Ba2CuScO4 in P4/mmm, species: H2O
functional: r2SCAN
exothermicity of the H2O uptake reaction: 1.26 eV per molecule
gravimetric H2O uptake in the first step: 6.0 %

NiGeTeO6 in P42nm, species: H2O
functional: r²SCAN+U+rVV10
exothermicity of the H2O uptake reaction: 0.71 eV per molecule
gravimetric H2O uptake in the first step: 0.00 %